First-principles data

Ni3Ag3Au2In16 (space group I222, #23)
functional: r2SCAN+rVV10
remark: doubtful: it includes the strain energy of another functional's geometry
energy of mixing from Ag3AuIn8 and Ni3AuIn8 in the Ibam structure: 22.32 meV/atom